{"compound": "clean Si(001)-2×1", "system": "band of the O-H stretch of OH bonded to Si (one mode per cell) at the reacting site after the step H2O(g) → OH* + H* (at the two atoms of one dimer (bare Si and bare Si)), 2.4 nm² cell", "method": "DFT-PBEsol", "remark": "not checked against measurements; the product may have lower forms", "out-of-plane IR intensity per cell [km/mol]": 13}
{"compound": "α-cristobalite SiO2(101) with 4.9 NH2 per nm²", "system": "band of the scissor of NH2 bonded to Si (the higher in wavenumber of 2 such; 4 modes per cell), 1.6 nm² cell", "method": "DFT-PBEsol", "remark": "not checked against measurements; one of several forms of this termination; rough, from few k-points", "in-plane infrared intensity I_x + I_y per cell [km/mol]": 27}